DFT results

According to hybrid DFT (HSE06), a vacancy–N defect pair (VSc–NO) in cubic scandia (most favourable atomic arrangement for each defect charge) (remark: not checked against measurements) has a lower bound over defect orientations of the formation energy change per unit tensile biaxial strain in the (001) plane, charge +4, Fermi level at VBM of -187 meV/%, a maximum dE_f/dε over defect orientations for biaxial tensile strain in the (001) plane, q = +4, E_F at the VBM of -121 meV/%, a strain derivative of the defect formation energy for uniaxial stress along [110] (tensile strain positive), charge state +4, E_F at the VBM, minimum over defect orientations of -135 meV/% and a maximum strain derivative of the defect formation energy over orientations, uniaxial tension along [110], charge state +4, Fermi level at the VBM of -7 meV/%.
According to hybrid DFT (HSE06), P on Si's site next to Si on Hf's site in HfSiO4 (space group I41/amd) (in its lowest form at each charge) (remark: the supercell may bias an open shell's anisotropy; not checked against measurements) has a rate of change of formation energy with (001) in-plane biaxial tensile strain at charge 0 of 37 meV/%, a strain sensitivity of the defect formation energy under [100] uniaxial tensile stress, signed minimum over orientations (q = 0) of -29 meV/% and a dE_f/dε for uniaxial stress ∥ [100] (ε > 0 in tension, q = 0, max. over orientations) of 64 meV/%.
According to DD-r²SCAN, a Hf–Hf defect pair (HfAl–HfAl) in sapphire (aluminum oxide) (most favourable atomic arrangement for each defect charge) (remark: the supercell may bias an open shell's anisotropy; not checked against measurements) has a strain derivative of the defect formation energy, dE_f/dε, for biaxial tension in the (001) plane, q = -1, E_F at the VBM of -713 meV/%, a strain derivative of the defect formation energy for uniaxial stress along [100] (tensile strain positive), charge state -1, E_F at the VBM, minimum over defect orientations of -291 meV/% and a maximum strain derivative of the defect formation energy over orientations, uniaxial tension along [100], charge state -1, Fermi level at the VBM of -231 meV/%.
According to hybrid DFT (HSE06), a substitutional Ag impurity at the In site (AgIn) in c-indium(III) oxide (most favourable atomic arrangement for each defect charge) (remark: the supercell may bias an open shell's anisotropy; not checked against measurements) has a lower bound over defect orientations of the formation energy change per unit tensile biaxial strain in the (001) plane, charge -1, Fermi level at VBM of -62 meV/%, a maximum dE_f/dε over defect orientations for biaxial tensile strain in the (001) plane, q = -1, E_F at the VBM of -28 meV/%, a strain derivative of the defect formation energy for uniaxial stress along [110] (tensile strain positive), charge state -1, E_F at the VBM, minimum over defect orientations of -30 meV/% and a maximum strain derivative of the defect formation energy over orientations, uniaxial tension along [110], charge state -1, Fermi level at the VBM of 12 meV/%.
According to hybrid DFT (HSE06), an Al–Al defect pair (AlSi–AlSi) in sinoite (disilicon dinitride oxide) (most favourable atomic arrangement for each defect charge) (remark: the supercell may bias an open shell's anisotropy; not checked against measurements) has a strain derivative of the defect formation energy, dE_f/dε, for biaxial tension in the (001) plane, q = -1, E_F at the VBM of -212 meV/% and a dE^f/dε under [100] uniaxial tension, charge state -1, E_F = E_V of -117 meV/%.
According to DFT (r2SCAN), a W–Ga defect pair (WHf–GaHf) in ordered Hf0.5Zr0.5O2 (space group #7) (ordered alloy, ground-state structure in each charge state) (remark: the supercell may bias an open shell's anisotropy; not checked against measurements) has a strain derivative of the defect formation energy, dE_f/dε, for biaxial tension in the (001) plane, q = -1, E_F at the VBM of 48 meV/% and a dE^f/dε under [100] uniaxial tension, charge state -1, E_F = E_V of 18 meV/%.
According to DFT (r2SCAN), a substitutional Cr impurity at the Sn site (CrSn) in rutile stannic oxide (space group #136) (most favourable atomic arrangement for each defect charge) (remark: the spin is unsure; the supercell may bias an open shell's anisotropy; not checked against measurements) has a strain derivative of the defect formation energy, dE_f/dε, for biaxial tension in the (001) plane, q = +1, E_F at the VBM of 133 meV/% and a dE^f/dε under [100] uniaxial tension, charge state +1, E_F = E_V of 27 meV/%.
At the hybrid DFT (HSE06) level, a N–Al defect pair (NO–AlSi) in zircon-type ZrSiO4 (most favourable atomic arrangement for each defect charge) (remark: the supercell may bias an open shell's anisotropy; not checked against measurements) shows a strain derivative of the defect formation energy, dE_f/dε, for biaxial tension in the (001) plane, q = +3, E_F at the VBM of -185 meV/%, a strain derivative of the defect formation energy for uniaxial stress along [100] (tensile strain positive), charge state +3, E_F at the VBM, minimum over defect orientations of -108 meV/% and a maximum strain derivative of the defect formation energy over orientations, uniaxial tension along [100], charge state +3, Fermi level at the VBM of -69 meV/%.
At the DFT (r2SCAN) level, a vacancy–Al defect pair (VO–AlY) in cubic yttria (most favourable atomic arrangement for each defect charge) (remark: the supercell may bias an open shell's anisotropy; not checked against measurements) shows a lower bound over defect orientations of the formation energy change per unit tensile biaxial strain in the (001) plane, charge +1, Fermi level at VBM of 122 meV/%, a maximum dE_f/dε over defect orientations for biaxial tensile strain in the (001) plane, q = +1, E_F at the VBM of 144 meV/%, a strain derivative of the defect formation energy for uniaxial stress along [110] (tensile strain positive), charge state +1, E_F at the VBM, minimum over defect orientations of 23 meV/% and a maximum strain derivative of the defect formation energy over orientations, uniaxial tension along [110], charge state +1, Fermi level at the VBM of 75 meV/%.
At the DD-r²SCAN level, a K–C defect pair (K_{i}–C_{O}) in α-quartz silicon dioxide (most favourable atomic arrangement for each defect charge) (remark: the supercell may bias an open shell's anisotropy; not checked against measurements) shows a rate of change of formation energy with (001) in-plane biaxial tensile strain at charge 0 of -134 meV/%, a strain sensitivity of the defect formation energy under [100] uniaxial tensile stress, signed minimum over orientations (q = 0) of -79 meV/% and a dE_f/dε for uniaxial stress ∥ [100] (ε > 0 in tension, q = 0, max. over orientations) of -21 meV/%.
At the DD-r²SCAN level, C on O's site next to Sr on Zr's site in monoclinic ZrO2 (space group P21/c) (in its lowest form at each charge) (remark: the supercell may bias an open shell's anisotropy; not checked against measurements) shows a strain derivative of the defect formation energy, dE_f/dε, for biaxial tension in the (001) plane, q = -1, E_F at the VBM of -399 meV/% and a dE^f/dε under [100] uniaxial tension, charge state -1, E_F = E_V of -194 meV/%.
According to DD-r²SCAN, a N–Al defect pair (NO–AlMg) in magnesia (space group #225) (most favourable atomic arrangement for each defect charge) (remark: the supercell may bias an open shell's anisotropy; not checked against measurements) has a lower bound over defect orientations of the formation energy change per unit tensile biaxial strain in the (001) plane, charge +1, Fermi level at VBM of 4 meV/%, a maximum dE_f/dε over defect orientations for biaxial tensile strain in the (001) plane, q = +1, E_F at the VBM of 12 meV/%, a strain derivative of the defect formation energy for uniaxial stress along [110] (tensile strain positive), charge state +1, E_F at the VBM, minimum over defect orientations of -31 meV/% and a maximum strain derivative of the defect formation energy over orientations, uniaxial tension along [110], charge state +1, Fermi level at the VBM of 35 meV/%.